First-principles data

PET-MAD-S 1.6 (machine-learned potential) gives VRu2Zn (P4/mmm) a volume of 13.3 A^3/atom.

DFT-PBEsol gives Sr2Cu3Al (Cm) a heat of formation of -0.04 eV/atom.

rVV10 predicts that ZnCP2 (C2/m) has an incompressibility of 46 GPa.

DFT-PBEsol predicts that Cd3Zn3S2Te4 (Cm) has a lowest zone-centre optic mode frequency (negative when imaginary) of 20.94 1/cm.

DFT-HSE06 gives Pt6AuAs (Fm-3m) a volume of 15.6 A^3/atom.

DFT-r2SCAN predicts that Ta2NbPd6Al3 (Cmmm) has an electronic DOS in a window of about ±0.4 eV centered on the Fermi energy of 0.573 states/eV per atom, a highest Gamma-point phonon wavenumber of the calculated cell of 330.5 1/cm and an energy relative to the composition-weighted average of NbPd2Al and TaPd2Al in their P4/mmm forms of -0.889 meV per atom.

HSEsol predicts that Li2AuCl (Fm-3m) (remark: without LO-TO splitting) has an ω_max(Γ) of 238 1/cm.

DFT-HSE06 predicts that Sr3FeCu2O6 (C2/m) has a net magnetic moment μ of 0.33 μB per atom.

DFT-HSE06 gives TaPt2 (Immm) (+3.6% shear strain between [100] and [010]) a lowest zone-centre optic mode frequency (negative when imaginary) of 105.0 1/cm.

MACE-MPA-0 (machine-learned potential) predicts that LaSc3S4 (Pm-3m) (+1.5% (001) biaxial strain, out-of-plane dimension fixed) has a strain energy of 5.977 meV per atom and an average in-plane stress (tensile positive) of 3.016 GPa.

PET-MAD-S 1.6 (machine-learned potential) predicts that rock-salt ScN (Fm-3m) (under uniaxial strain of +3% in the [111] direction) has a lowest zone-centre optic mode frequency (negative when imaginary) of 341.2 1/cm.

DFT-r2SCAN gives InN (F-43m) (+2.4% uniaxial strain along [111], other dimensions held) a theoretical band gap of 0.00 eV. As measured, unstrained InN (zincblende, F-43m) has a band gap of 0.61 eV (direct).

HISS predicts that CuAsS2 (Pnma) (using the CuSbS2 cell parameters) has a theoretical lowest direct bandgap of 0.882 eV.

DFT-HSE06 gives NaAlSe2 (C2/c) ((001)-plane biaxial strain: -0.8%) a theoretical band gap of 3.58 eV.

MACE-MPA-0 (machine-learned potential) predicts that Hf3Ru2Au (P4/mmm) has an incompressibility of 159 GPa.

DFT-PBEsol predicts that BaSrBiSbO6 (Cm) has a volume of 15.1 A^3/atom.

DFT-r2SCAN predicts that PbO2 (I4/m) (under uniaxial strain of -1.5% in the [110] direction) has a lowest zone-centre optic mode frequency (negative when imaginary) of 47.41 1/cm.

SG4 predicts that I-Cu2WS4 (I-42m) has a theoretical lowest direct bandgap of 1.812 eV.

DFT (LDA) predicts that Sc2Se3 (R-3) (remark: doubtful: it includes the strain energy of another functional's geometry) has a heat of formation of -1.70 eV/atom.

DFT-PBEsol predicts that BaSrPtBr (P2_1/m) (using the BaSrPtI cell parameters) has an electronic DOS in a window of about ±0.2 eV centered on the Fermi energy of 0.394 states/eV per atom.

DFT-r2SCAN gives Mg2Cd2ZnTe5 (Imm2) a density ρ of 4.875 g cm⁻³, a mean NN distance of 2.767 Å, a lattice parameter along the a axis of 4.539 Å, a unit-cell edge length b of 4.545 Å, a c-axis lattice parameter of 32.26 Å and a mean distance d_avg of the 4 nearest atoms from the Te site of 2.786 Å.

SevenNet-l3i5 (machine-learned potential) gives NiRh3Zr8 (P422) a heat of formation of -0.50 eV/atom.

GLLB-SC gives MgGa2PbN4 (I-42m) (using the MgGa2SnN4 cell parameters) a theoretical lowest direct bandgap of 1.711 eV.

DFT-PBEsol predicts that W3Te4 (P63/m) (-1.5% uniaxial strain along [1-100]) (remark: without LO-TO splitting) has an ω_max(Γ) of 208 1/cm.